{"formula": "ScIn2AlN4", "sg": "No. 25", "xc": "MS-PBEl", "remark": "doubtful", "m_h* (harmonic average over directions) [m_e]": 0.530}